Computed values

PBEsol predicts that MgSc2Hf (R-3m) has a density of states within about 0.2 eV of the Fermi level of 1.337 states/eV per atom, a mean Fermi velocity of 1.866 10⁵ m/s, a shear modulus (Hill average) of 29.09 GPa, a Young's modulus (Hill average) of 75.00 GPa, an elastic constant C11 of 103.8 GPa and an elastic constant C12 of 50.71 GPa.

LDA gives a post-perovskite magnesium metagermanate(110) slab (Cmcm, No. 63) (film thickness 5.4 Å) (remark: doubtful: it includes the strain energy of another functional's geometry) a surface energy of 1.45 J/m².

SevenNet-0 (machine-learned potential) gives C substituting for O (3-fold site) in MgRh2BiO6 (R3) (1 in 24) a substitution energy of 4.32 eV.

DD-r²SCANH gives AgC4N3 (Ima2) a calculated widest gap near the Fermi level of 6.033 eV and a calculated gap between filled and empty levels of 6.033 eV.

HSE06 gives a Ba2Nb2O7(110) slab (C2/m, No. 12) (film thickness 12.4 Å) a calculated band gap of 5.56 eV.

PBEsol predicts that a MnCo5Zn2(100) slab (I4/mmm, No. 139) (film thickness 10.0 Å) has a surface energy of 2.28 J/m².

HSEsol predicts that the (100) surface of Ga3Al2P5 (Imm2) (7.7 Å film) (remark: doubtful: it includes the strain energy of another functional's geometry) has a surface energy of 0.99 J/m².

r²SCAN gives a calcium atom occupying a strontium lattice site in Sr2Ir3CuGa4 (P-4m2, No. 115) (doped with 25% calcium) a density of states within about 0.4 eV of the Fermi level of 0.436 states/eV per atom.

HSE03 predicts that a tantalum atom occupying a zirconium lattice site in Hf3Zr3FeBi2 (P-62m, No. 189) (doped with 16.7% tantalum) has a density of states within about 0.4 eV of the Fermi level of 0.577 states/eV per atom.

HSE06 predicts that an indium atom occupying a zinc lattice site in Zn3Al2Se6 (R3, No. 146) (doped with 8.33% indium) has a calculated widest gap near the Fermi level of 1.865 eV, a calculated gap between filled and empty levels of 0.305 eV and a largest spin moment on one atom of 0.236 μB.

PBEsol gives a neutral In-on-Sc antisite (next to 2 In and 10 Sc) in Sc7In (Fm-3m) (32-atom cell) a density of states within about 0.4 eV of the Fermi level of 1.526 states/eV per atom.

PBEsol predicts that a SrRhF6(11-20) slab (R-3m, No. 166) (film thickness 10.8 Å) has a net magnetic moment of 0.12 μB per atom.

PBEsol gives an arsenic atom occupying a sulfur lattice site in Na2CoS2 (Ibam, No. 72) (1/12 substitution) a lattice constant a of 6.215 Å, a lattice constant b of 11.36 Å, a lattice constant c of 5.453 Å, a mean distance from the doped site to its 2 nearest neighbours of 2.230 Å and a change in volume per atom of 0.032 %.

HSEsol predicts that a sulfur atom occupying a boron lattice site in CrB-type nickel monoboride (1/12 substitution) has a density of states within about 0.4 eV of the Fermi level of 0.238 states/eV per atom.

PBEsol gives a zinc atom occupying an aluminum lattice site (next to 6 Al, 2 Fe and 4 La) in LaFeAl4 (Pmma, No. 51) (1/16 substitution) a density of states within about 0.4 eV of the Fermi level of 0.639 states/eV per atom.

PBEsol+SOC gives a TiMnFePt(110) slab (F-43m, No. 216) (film thickness 4.2 Å) (remark: doubtful) a work function of 4.41 eV.

r²SCAN predicts that the neutral sulfur vacancy (3-fold site) in a sheet of Sb2STe2 (40-atom simulation cell) (remark: doubtful: the cells may differ in a second way, such as a distortion that only some of them made, so their differences needn't come from the stated change) has an electron affinity of 4.28 eV.

r²SCAN predicts that a WTiSi2C4(11-20) slab (P3m1, No. 156) (film thickness 6.3 Å) has an electron affinity of 4.13 eV.

r²SCAN gives Sc2Ni9Ga (P4/mmm) a lattice constant a of 3.647 Å and a lattice constant c of 10.78 Å.

HSE03 predicts that a La3Bi2Se(10-10) slab (P-3m1, No. 164) (film thickness 3.9 Å) has a density of states within about 0.2 eV of the Fermi level of 0.551 states/eV per atom.

HSE06 gives a bromine atom occupying an oxygen lattice site in α-silver gallium oxide (1/14 substitution) a calculated widest gap near the Fermi level of 1.517 eV and a calculated gap between filled and empty levels of 0.000 eV. When undoped AgGaO2 (α, delafossite, R-3m) is measured, the band gap is 2.38 eV.

HISS gives a NbMoN(100) slab (P4/nmm, No. 129) (film thickness 9.2 Å) a calculated band gap of 0.00 eV.

rev-vdW-DF2 predicts that an indium atom occupying a tin lattice site (site 3 of 3) in Sn5Se6 (C2/m, No. 12) (doped with 20% indium) has a density of states within about 0.4 eV of the Fermi level of 0.380 states/eV per atom.

HSE06 predicts that the neutral magnesium vacancy in MgFeAlO4 (Imma, No. 74) (vs. pure elements, 28 atoms/cell) (remark: doubtful: it includes the strain energy of another functional's geometry) has a formation energy of 9.67 eV.

r²SCAN predicts that a nickel atom occupying a platinum lattice site (next to 4 Mo and 8 Pt) in MoPt3 (Pmmm, No. 47) (doped with 16.7% nickel) has a density of states within about 0.4 eV of the Fermi level of 0.803 states/eV per atom.

r²SCAN+SOC gives the (11-20) surface plane of KIrF6 (potassium hexafluoroiridate(V)) (R-3m, No. 166) (film thickness 3.8 Å) (remark: doubtful: it includes the strain energy of another functional's geometry) a surface energy of 0.08 J/m².

HLE16 gives Hg2Mg5CdTe8 (Pm, No. 6) a mean electron effective mass of 0.17 electron masses.

r²SCAN+SOC gives a neutral Cu vacancy (next to 4 Cu, 1 Ge and 7 Zn) in Cu6Zn5Ge (P2/m) (24-atom cell) a density of states within about 0.4 eV of the Fermi level of 0.249 states/eV per atom.

MACE-MPA-0 (machine-learned potential) gives Na substituting for In in InN (F-43m) (1 in 16) a substitution energy of 1.51 eV.

r²SCAN gives a ScSnO2(11-20) slab (R-3m, No. 166) (film thickness 4.8 Å) (remark: doubtful) a work function of 4.02 eV.

SCAN+rVV10 gives a bismuth atom occupying an antimony lattice site in Cu3SbTe4 (Pmn21, No. 31) (1/4 substitution) (remark: doubtful: it includes the strain energy of another functional's geometry) a substitution energy of 0.00 eV.

r²SCAN+SOC gives an Au5Ag4Ge(101) slab (P4/mmm, No. 123) (film thickness 5.7 Å) (remark: doubtful: it includes the strain energy of another functional's geometry) a surface energy of 0.83 J/m².